{"formula": "Fr3Cu3As2", "sg": "R-3m", "case": "Te substituting for As, 1 in 8", "xc": "HSE06", "remark": "doubtful", "ΔE_sub [eV]": 0.4}
{"formula": "Ta4Cr3", "sg": "No. 65", "case": "W atom occupying a Ta lattice site (15-fold site), site fraction 1/16", "xc": "r2SCAN+SOC", "remark": "doubtful: it includes the strain energy of another functional's geometry", "ΔE_sub [eV]": 0.5}
{"formula": "Cu5Si", "sg": "No. 8", "case": "Ge atom occupying a Si lattice site, site fraction 1/6", "xc": "r²SCAN", "ΔE_sub [eV]": 0.5}
{"formula": "HfPdTe4", "sg": "No. 164", "case": "I atom occupying a Te lattice site (next to 3 Pd), site fraction 1/16", "xc": "rVV10", "ΔE_sub [eV]": -0.2}
{"formula": "YRh6Si4", "sg": "No. 187", "case": "Pd atom occupying a Rh lattice site (4-fold site), site fraction 1/18", "xc": "OFR2", "remark": "doubtful: it includes the strain energy of another functional's geometry", "ΔE_sub [eV]": 0.1}
{"formula": "ScTiAg4", "sg": "P4/mmm", "case": "Pt substituting for Ag (next to 5 Ag, 4 Sc and 1 Ti), 1 in 16", "xc": "HSE06", "ΔE_sub [eV]": -2.0}
{"formula": "HgZn2SeTe2", "sg": "No. 156", "case": "As atom occupying a Se lattice site (next to 4 Zn), site fraction 1/6", "xc": "r²SCAN", "ΔE_sub [eV]": 1.7}
{"formula": "In2Ga2P3As", "sg": "No. 8", "case": "Pb atom occupying an In lattice site (next to 4 P), site fraction 1/8", "xc": "SevenNet-l3i5 (machine-learned potential)", "ΔE_sub [eV]": 1.0}
{"formula": "Ca5Zn3", "sg": "Fmmm", "case": "Ga substituting for Zn (site 2 of 3), 1 in 12", "xc": "r²SCAN", "ΔE_sub [eV]": -0.5}
{"formula": "Ta2Nb2Mn", "sg": "I4/mmm", "case": "W substituting for Ta, 1 in 10", "xc": "r2SCAN+SOC", "remark": "doubtful: it includes the strain energy of another functional's geometry", "ΔE_sub [eV]": 0.4}
{"formula": "HgSbP", "sg": "No. 156", "case": "Ge atom occupying a Sb lattice site, site fraction 1/9", "xc": "HSE06", "remark": "doubtful: it includes the strain energy of another functional's geometry", "ΔE_sub [eV]": -0.1}
{"formula": "Ni2AuSe3", "sg": "P-3m1", "case": "Ag substituting for Au, 1 in 6", "xc": "MACE-MPA-0 (machine-learned potential)", "ΔE_sub [eV]": -0.1}
{"formula": "Zr3TiSeTe7", "sg": "No. 156", "case": "I atom occupying a Te lattice site (site 6 of 7), site fraction 1/21", "xc": "PBEsol", "remark": "doubtful: it includes the strain energy of another functional's geometry", "ΔE_sub [eV]": -0.6}
{"formula": "RuIrCo", "sg": "No. 107", "case": "In atom occupying a Ru lattice site, site fraction 1/9", "xc": "PBEsol", "ΔE_sub [eV]": 0.5}
{"formula": "Ba2InSbSe5", "sg": "P21", "case": "S substituting for Se (next to 1 In and 2 Sb), 1 in 20", "xc": "rev-vdW-DF2", "remark": "doubtful: it includes the strain energy of another functional's geometry", "ΔE_sub [eV]": -0.1}
{"formula": "Y4BiAs2Se", "sg": "No. 10", "case": "Lu atom occupying an Y lattice site (next to 3 As, 2 Bi and 1 Se), site fraction 1/16", "xc": "HSE06", "ΔE_sub [eV]": 0.3}